r2SCAN run on YbMn2Ge2 in I4/mmm finished: log moment slope with log volume = 0.64, hydrostatic bulk modulus = 70.7 GPa
r2SCAN run on La2EuPt3Pb3 in Amm2 finished: states at the Fermi level = 0.50 per eV per atom
r2SCAN run on monoclinic Cu2SiS3 in Cc finished: shear modulus = 39.5 GPa, Young's modulus = 103 GPa, Poisson ratio = 0.31, density = 3.99 g/cm³, hydrostatic bulk modulus = 88.5 GPa, universal anisotropy index = 0.72; vs expt.: density 3.63 g/cm³ (low-temperature)
r2SCAN run on La2Cu3AgSn4 in P-4m2 finished: states at the Fermi level per eV per atom of its element (La 5d) = 0.51, states at the Fermi level per eV per atom of its element (La 4f) = 0.099, states at the Fermi level per eV per atom of its element (Cu 3d) = 0.11, states at the Fermi level per eV per atom of its element (Ag 4d) = 0.075, states at the Fermi level per eV per atom of its element (Sn 5s) = 0.039, states at the Fermi level per eV per atom of its element (Sn 5p) = 0.37
r2SCAN+rVV10 run on Cs2Se3Th in C2/m, monoclinic finished: volume = 37.4 Å³/atom
r2SCAN run on AgInF6 in R-3 finished: gap slope with pressure = 36.4 meV/GPa, computed gap slope with log volume = -1.06 eV, computed least direct gap slope with log volume = -1.39 eV, log moment slope with log volume = -0.11, hydrostatic bulk modulus = 29.0 GPa
r2SCAN run on NbWMo6 in P4/mmm finished: resistivity times mean free path along worst axis = 10.7 ×10⁻¹⁶ Ω m²
r2SCAN run on BaLaO6RuZn in I-4, tetragonal finished: electron mass (in the ab plane) = 4.9 m_e, electron mass (along c) = 3.1 m_e
r2SCAN run on Ni3PdSi4Y2 in P-4m2, tetragonal finished: states at the Fermi level per eV per atom of its element (Y 4d) = 0.57, states at the Fermi level per eV per atom of its element (Ni 3d) = 0.48, states at the Fermi level per eV per atom of its element (Pd 4d) = 0.38, states at the Fermi level per eV per atom of its element (Si 3p) = 0.32
r2SCAN+rVV10 run on C30H10Eu4O26 in P-1, triclinic finished: mean Bader basin volume (Eu) = 14.3 Å³, mean Bader basin volume (H) = 4.6 Å³, mean Bader basin volume (C) = 8.2 Å³, mean Bader basin volume (O) = 14.6 Å³
r2SCAN run on SrZnIn in P-6m2 finished: states at the Fermi level = 0.44 per eV per atom
r2SCAN run on CaPtInSn in Cmc21 finished: electrons per atom (filled shells, Pt 5d) = 9.1, band centre from the Fermi level (filled shells, Pt 5d) = -3.60 eV, electrons per atom (filled shells, In 5s) = 1.3, band centre from the Fermi level (filled shells, In 5s) = -5.88 eV, electrons per atom (filled shells, In 5p) = 2.4, band centre from the Fermi level (filled shells, In 5p) = -3.17 eV
r2SCAN run on Cu4GaZr in F-43m, cubic finished: interband ε2 (3 eV) = 12, interband ε2 (5 eV) = 11
r2SCAN+U shifted to the HSE06 gap run on Br5RbU in C2/c, monoclinic finished: onset of direct absorption at 1 per μm = 3.73 eV, computed onset above band gap = 0.53 eV, onset of direct absorption at 10 per μm = 4.15 eV, direct absorption at 589 nm = 0.00 per μm, efficiency of an ideal solar cell 0.5 μm thick by direct absorption = 0.6 %
r2SCAN run on CaIr2Ga3 in Cmcm finished: mean Bader basin volume (Ca) = 14.3 Å³, mean Bader basin volume (Ir) = 23.1 Å³, mean Bader basin volume (Ga) = 15.6 Å³
r2SCAN+U run on AgCrO8P2 in P-1, triclinic finished: bulk over shear modulus = 1.44, longitudinal sound speed = 5.59 km/s, transverse sound speed = 3.36 km/s, mean sound speed = 3.72 km/s, Debye temperature = 480 K, minimum lattice thermal conductivity = 1.3 W/(m K)
r2SCAN run on Ir3In2Sn2 in C2/m finished: interband ε2 (0.5 eV) = 67, interband ε2 (0.75 eV) = 51, interband ε2 (1 eV) = 36, interband ε2 (1.25 eV) = 27, interband ε2 (1.5 eV) = 20, interband ε2 (2 eV) = 14
r2SCAN+rVV10 run on C6H6AgClO4 in Cmcm, orthorhombic finished: energy above hull = 669 meV/atom, cohesive energy = 4.29 eV/atom, density = 2.68 g/cm³
r2SCAN run on B4Ir5Sc2 in Fmmm, orthorhombic finished: field gradient Vzz (Sc) = -1.84 ×10²¹ V/m², field gradient's asymmetry (Sc) = 0.81, quadrupole coupling size (Sc) = 9.81 MHz, highest NQR line (Sc) = 1.95 MHz, field gradient Vzz (B) = 1.14 ×10²¹ V/m², field gradient's asymmetry (B) = 0.86
r2SCAN+U run on F8Li3V2 in P2_1/c, monoclinic finished: mean Bader charge (Li) = 0.92 e, mean Bader charge (V) = 1.89 e, mean Bader charge (F) = -0.82 e
r2SCAN+U+rVV10 run on HMoO9S2 in P2_1/c, monoclinic finished: quadrupole coupling size (H) = 0.151 MHz, highest NQR line (H) = 0.121 MHz
r2SCAN run on Hf8Si in I4/mmm, tetragonal finished: interband ε2 (0.5 eV) = 114, interband ε2 (0.75 eV) = 82, interband ε2 (1 eV) = 55, interband ε2 (1.25 eV) = 38, interband ε2 (1.5 eV) = 26, interband ε2 (2 eV) = 18
r2SCAN+rVV10 run on Ce2PaRb3Se6 in C2/m, monoclinic finished: formation energy = -1.85 eV/atom
r2SCAN run on OSZr in P2_13, cubic finished: mean electron effective mass = 1.30 m_e